First-principles data

anatase TiO$_{2}$ supercell of 16 formula units with 1 Ti replaced by Y and 1 Li added interstitially, lowest in energy of the arrangements tried, cell shape and volume relaxed, space group P1, parent anatase cell axes with a ≤ b; r2SCAN+rVV10 (remark: not checked against measurements; includes local shifts around the defects); site-averaged Ti polar displacement δ$_{a}$ 0.011 angstrom; average Ti polar off-centering along b 0.009 angstrom; average polar displacement of Ti along c 0.000 angstrom
gaseous Ru(CO)4(py), name: tetracarbonyl(pyridine)ruthenium; ωB97X-D3(BJ); maximum C-Ru-N angle 177 degrees
cubic Y2O3 in Ia-3, Sc on Y's site, charge +1, spin 1/2, on the Y site with 6 O at a mean 2.28 Å, about C1 symmetry, nucleus: O with 4 Y at 2.23 to 2.35 Å, 2.98 Å from the atom with the most spin; HSE06; p-projected spin magnetization within the atom's PAW sphere 0.025 electrons
H-Si(111) surface with each top Si atom singly terminated, etch step (*Si)GeBr3 + HBr(g) → *SiH + GeBr4(g) (HBr breaking the last Ge-Si back bond), computational cell spanning 1.15 nm² in the surface plane; r2SCAN+rVV10; r(Si–H) (newly formed bond, product) 1.49 angstrom
indium zinc oxide (amorphous, 1 In per 5 Zn), O atom (bonded to 4 Zn; 3.52 Å from the defect) at interstitial H (charge -1; as a hydroxyl; nearest metals Zn at 2.2 Å, Zn at 2.3 Å, Zn at 2.4 Å, Zn at 2.4 Å and Zn at 2.5 Å); r²SCAN (remark: such values missed their lab check; a learned potential made the glass; metals trap two of the electrons, and in HSE06 such forms are almost never as stable as charge +1; includes a lasting rearrangement of the glass); oxygen-17 quadrupolar coupling C_Q 2.23 MHz; asymmetry parameter η of the electric field gradient tensor 0.43
In-Ga-Zn oxide (amorphous, 3:1:1 metal atomic ratio), Zn atom (bonded to 4 O; 3.79 Å from the defect) at interstitial H (charge -1; as a hydroxyl; nearest metals Ga at 2.5 Å, In at 2.6 Å, In at 2.7 Å, Zn at 2.8 Å and In at 2.8 Å); r²SCAN (remark: not checked against measurements; a learned potential made the glass; it may ionize in a larger cell; metals trap two of the electrons, and in HSE06 such forms are almost never as stable as charge +1; without the cell's charged background, about 0.2 eV higher per unit of positive charge; with the core hole its sign may differ); initial-state Zn 1s core-level shift (CLS) from the mean Zn binding energy in the defect-free film 0.07 eV; initial-state zinc 1s core-electron binding energy minus that of the same atom without the defect 0.36 eV
rhombohedral Bi2Se3 in R-3m, interstitial Na; HSE06 + a hydrogenic model with r2SCAN's band mass (remark: a lower state may be missing; spin-orbit coupling matters here, and is left out; this method missed its lab check); trap level E$_{t}$ − E$_{v}$ (+1/0) 0.84 eV; trap depth E$_{c}$ − E$_{t}$ (+1/0) 0.00 eV
α-cristobalite SiO$_{2}$ (101) with a trimethylsiloxy grafting density of 2.4 nm⁻² and a surface OH density of 2.4 nm⁻², Sn atom (bonded to 4 Cl, and to O of the surface) of intact adsorbed SnCl4, surface coverage 0.61 nm⁻²; r2SCAN ΔSCF on r2SCAN+rVV10 geometries (remark: not checked against measurements; one of several forms of this termination); initial-state term of ΔE$_{B}$(Sn 3d5/2) relative to Sn attached to 4 Cl in SnCl$_{4}$ gas -0.82 eV